First-principles data

| crystal | space group | case | functional | d(Ni–Ni) (most elongated Ni–Ni bond, tensile strain ε = 0%) [Å] | d(Ni–Ni) (most elongated Ni–Ni bond, tensile strain ε = 1%) [Å] | d(Ni–Ni) (most elongated Ni–Ni bond, tensile strain ε = 2.5%) [Å] | d(Ni–Ni) (most elongated Ni–Ni bond, tensile strain ε = 5%) [Å] | d(Ni–Ni) (most elongated Ni–Ni bond, tensile strain ε = 7.5%) [Å] | d(Ni–Ni) (most elongated Ni–Ni bond, tensile strain ε = 10%) [Å] |
|---|---|---|---|---|---|---|---|---|---|
| nickel monoaluminide (NiAl) | Pm-3m | in tension along [210], other stresses relaxed | r2SCAN | 2.860 | 2.891 | 2.939 | 3.022 | 3.108 | 3.195 |